With r²SCAN ΔSCF on r²SCAN+rVV10 geometries, we obtain for a surface Co atom (bonded to 9 Co, and to S of the adsorbate; 0.1 Å above the adsorbate-free surface's top heavy atom; one of 3 alike) beside reacted SOCl2 (split into S (on Co), O (on Co) and 2 × Cl (on Co)) on pristine Co(0001) (coverage 1.19 per nm²) (remark: other products may be lower; about the mean of a spin-split line) a Co 2p3/2 binding energy shift relative to the substrate peak of -0.13 eV, a Co 2p3/2 XPS shift due to initial-state effects, measured from the substrate's own peak of -0.09 eV and a Co 2p3/2 final-state shift vs. the substrate line of -0.04 eV.